Calculated properties

TlPb2F5 (space group I4/mmm, tetragonal), on the lattice of CsPb2F5 by r2SCAN+rVV10 -> Voigt–Reuss–Hill shear modulus 16.07 GPa, Hill-averaged Young's modulus 40.85 GPa, elastic constant C11 98.24 GPa, elastic constant C12 35.31 GPa, elastic constant C13 7.31 GPa
delta-gallium selenide (space group P63mc, hexagonal) by PET-OMat-S+D3(BJ) (machine-learned potential) -> Voigt–Reuss–Hill shear modulus 18.25 GPa, Hill-averaged Young's modulus 45.73 GPa, elastic constant C11 90.84 GPa, elastic constant C12 26.32 GPa, elastic constant C13 9.59 GPa, elastic constant C33 37.38 GPa
MgZrCoIn (space group P4222, tetragonal) by PET-OMat-S (machine-learned potential) -> Voigt–Reuss–Hill shear modulus 26.54 GPa, Hill-averaged Young's modulus 71.84 GPa, largest normal-mode wavenumber at the simulation cell's Brillouin-zone center 305.7 cm-1, total-energy difference E − E(ordered F-43m) 114.7 meV per atom, Poisson's ratio (Voigt–Reuss–Hill average) 0.354, polycrystalline longitudinal sound velocity 4.238 km s⁻¹
Sn4Si3 (space group R3m, rhombohedral) by PET-OMat-S (machine-learned potential) -> Voigt–Reuss–Hill shear modulus 27.19 GPa, Hill-averaged Young's modulus 68.50 GPa, elastic constant C11 85.90 GPa, elastic constant C12 26.73 GPa, elastic constant C13 26.38 GPa, elastic constant C33 97.74 GPa
Sc4P3Bi (space group Pm-3m), on the lattice of Y4P3Bi by MACE-MPA-0 (machine-learned potential) -> Voigt–Reuss–Hill shear modulus 27.41 GPa, Hill-averaged Young's modulus 64.13 GPa, elastic constant C11 54.73 GPa, elastic constant C12 21.18 GPa, elastic constant C44 38.09 GPa, Poisson's ratio (Voigt–Reuss–Hill average) 0.170
Al4SeS3 (space group Cm) by PET-MAD-S 1.6+D3(BJ) (machine-learned potential) -> Voigt–Reuss–Hill shear modulus 18.91 GPa, Hill-averaged Young's modulus 47.97 GPa, Poisson's ratio (Voigt–Reuss–Hill average) 0.269
In7GaN5As3 (space group P3m1, trigonal) by PET-OMat-S+D3(BJ) (machine-learned potential) -> Voigt–Reuss–Hill shear modulus 23.42 GPa, Hill-averaged Young's modulus 64.36 GPa, elastic constant C11 123.2 GPa, elastic constant C12 66.66 GPa, elastic constant C13 57.26 GPa, elastic constant C33 159.0 GPa
CsPbInCl6 (space group P312) by MACE-MPA-0 (machine-learned potential) -> Voigt–Reuss–Hill shear modulus 3.89 GPa, Hill-averaged Young's modulus 10.26 GPa, elastic constant C11 20.55 GPa, elastic constant C12 12.77 GPa, elastic constant C13 5.41 GPa, elastic constant C33 9.04 GPa
HgPt5Pd2 (space group I4/mmm, tetragonal) by MACE-MPA-0 (machine-learned potential) -> Voigt–Reuss–Hill shear modulus 49.11 GPa, Hill-averaged Young's modulus 135.5 GPa, elastic constant C11 228.4 GPa, elastic constant C12 167.6 GPa, elastic constant C13 169.3 GPa, elastic constant C33 226.3 GPa
Ti2Nb4Ni9 (space group C2/m, monoclinic) by MACE-MPA-0 (machine-learned potential) -> Voigt–Reuss–Hill shear modulus 57.80 GPa, Hill-averaged Young's modulus 155.6 GPa, total-energy difference E − E(ordered Cm) 3.674 meV per atom, Poisson's ratio (Voigt–Reuss–Hill average) 0.346, polycrystalline longitudinal sound velocity 5.477 km s⁻¹, transverse elastic wave velocity in the polycrystal 2.659 km s⁻¹
CdGa2GeAs4 (space group I-42m, tetragonal), on the lattice of CdGa2SnAs4 by PET-OMat-S+D3(BJ) (machine-learned potential) -> Voigt–Reuss–Hill shear modulus 28.97 GPa, Hill-averaged Young's modulus 71.93 GPa, elastic constant C11 72.55 GPa, elastic constant C12 35.66 GPa, elastic constant C13 32.10 GPa, elastic constant C33 72.53 GPa
Mn6FeGaC2 (space group Fm-3m, cubic) by MACE-MPA-0 (machine-learned potential) -> Voigt–Reuss–Hill shear modulus 79.55 GPa, Hill-averaged Young's modulus 198.3 GPa, elastic constant C11 256.2 GPa, elastic constant C12 67.40 GPa, elastic constant C44 70.95 GPa, Poisson's ratio (Voigt–Reuss–Hill average) 0.246